With ωB97X-D3(BJ), we obtain for the gas-phase oxidative addition Cu(hfac) + CH3CH2I → Cu(C2H5)(hfac)I (hfac: hexafluoroacetylacetonate) (remark: a species has a lower, rearranged form) a C–I distance in the product (broken bond) of 2.89 Å, a Mayer bond order of the broken C-I bond in the product of 0.24, a new Cu–C bond length in the product of 1.98 Å, a Mayer bond order of the product's new copper–carbon bond of 0.75, a new Cu–I bond length in the product of 2.40 Å and a Mayer bond order of the product's new copper–iodine bond of 0.95.
With ωB97X-D3(BJ), we obtain for the oxidative addition reaction Mo(C6H6)(CO)2 + CH3CH2I → Mo(C2H5)(C6H6)I(CO)2 in the gas phase (remark: the path may end in a higher isomer of the product) a C–I distance in the product (broken bond) of 4.71 Å, a Mayer bond order of the broken C-I bond in the product of 0.00, a new Mo–C bond length in the product of 2.30 Å, a Mayer bond order of the product's new molybdenum–carbon bond of 0.95, a new Mo–I bond length in the product of 2.79 Å and a Mayer bond order of the product's new molybdenum–iodine bond of 1.00.
Calculations on the reactant complex of the gas-phase oxidative addition Ru(Me-amd)2(CO) + CH3CH2I → Ru(Me-amd)2(C2H5)I(CO) (singlet; Me-amd: N,N'-dimethylacetamidinate) with ωB97X-D3(BJ) yield a C–I distance (bond broken in the reaction) of 2.13 Å, a C–I Mayer BO (bond cleaved in the reaction) of 1.01, a ruthenium–carbon distance for the bond that the reaction forms of 3.69 Å, a ruthenium-carbon bond order from Mayer analysis for the bond that the reaction forms of 0.00, a ruthenium–iodine distance for the bond that the reaction forms of 2.65 Å and a ruthenium-iodine bond order from Mayer analysis for the bond that the reaction forms of 0.61.